Computed values

zinc-blende cadmium selenide in F-43m, No. 216, under uniaxial strain of -1% in the [110] direction
functional: Stillinger-Weber (force field)
energy relative to the unstrained cell: 0.710 meV/atom
uniaxial stress, positive in tension: -0.824 GPa

ZnHfN2 in I-42d
functional: WC
computed smallest direct gap: 2.624 eV